Computed values

Neutral In_Sr (17-fold site) in Ag2In9Sr3 (C2/m) (relative to the pure elements, supercell of 28 atoms) was studied in r2SCAN+D3(BJ), where its formation enthalpy equals 2.43 eV.
Within PBEsol, neutral V_Ge in Br3GeIn (P-1) (periodic cell with 30 atoms) is found to have a calculated largest spacing between adjacent energy levels near the Fermi level of 1.133 eV and a calculated energy gap between occupied and unoccupied states of 1.133 eV.
Sb_P (6-fold site) in monoclinic P2W (sublattice concentration 1/24) was studied in r2SCAN, where its unit cell dimension a equals 8.550 Å, its cell length b equals 3.209 Å, its c-axis lattice parameter equals 7.499 Å, its mean dopant–neighbour distance over the 6 closest atoms equals 2.648 Å and its per-atom volume change ΔV/V_0 equals 1.954 %.
Within LDA, Al2O3 (C2/c) (remark: doubtful: it includes the strain energy of another functional's geometry) is found to have an E_f of -3.30 eV atom⁻¹. As measured, Al2O3 (α, R-3c) has a formation enthalpy of -1675.7 kJ/mol.
Within r2SCAN, NbO8Sc2Ta (Cm) is found to have a mean atomic volume of 13.8 Å³/atom.
Within r2SCAN, Si_P (site 3 of 4) in Al6As3InP4 (R3m) (sublattice concentration 1/12) is found to have a unit cell dimension a of 3.979 Å, a c-axis lattice parameter of 68.45 Å, a mean dopant–neighbour distance over the 4 closest atoms of 2.467 Å and a per-atom volume change ΔV/V_0 of 0.498 %.
Within r2SCAN, Pb substituting for In in In2Si2O7 (Fd-3m) (1 in 8) (remark: doubtful: the moment doesn't fit the electron count, so bands are partly filled on this k-mesh) is found to have a net spin magnetic moment per cell of 0.780 Bohr magnetons and a maximum local spin moment of 0.178 Bohr magnetons.
Within vdW-DF-cx, CoGe2PdSi2 (R3m) is found to have a DOS within ~0.2 eV of E_F of 0.267 states/eV per atom.